one-shot HSE06 on r²SCAN+rVV10 orbitals and geometries run on Pca2_1 ZrO2 (011) slab in vacuum (8 cation layers), top and bottom surfaces each with 1 adsorbed NH3 per 38 Å² cell, polar direction c (remark: not checked against measurements; includes the effect of the field from its faces' net charge; the bare film is only metastable; it may have no barrier to the lower form; only metastable) finished: reaction energy per NH3 taken up by the bare film (negative if exothermic) = -1.076 eV
r²SCAN on r²SCAN+rVV10 geometries run on a free-standing (100) film of 6 cation layers cut from polar orthorhombic (Pca21) HfO2, polar axis c, with 2 × (O replaced by 2 F) on each face per 25 Å² cell (remark: not checked against measurements; the bare film is only metastable) finished: surface reaction energy for HF on the bare film, per O swapped for 2 F with H2O eliminated (negative if downhill) = -2.315 eV
LDA on r²SCAN+rVV10 geometries run on Pca2_1 Hf0.5Zr0.5O2 (101) slab in vacuum (8 cation layers), polar axis c, Hf and Zr in alternate planes, with 1 × (O replaced by N on the positive face and O replaced by F on the negative face) per 37 Å² cell (remark: not checked against measurements; the bare film is only metastable) finished: energy change from the bare film (per pair of charges put on the faces, taking up HF and NH3 and giving off H2O, negative if favorable) = -0.053 eV